Crystal & Symmetry & Theory & Magnetic moment [μB per atom] \\
\hline
ScVCO$_{2}$ & No. 11 & r2SCAN+rVV10 & 0.00 \\